Calculated properties

According to BLYP, monoclinic ZrO2 (-3% biaxial strain parallel to (001)) has an electron effective mass of 2.03 m_e.